- hexagonal zirconium germanide (Zr2Ge) (P-62m, no. 189): HSE06 hybrid DFT (remark: doubtful: it includes the strain energy of another functional's geometry) formation energy per atom -0.8 eV per atom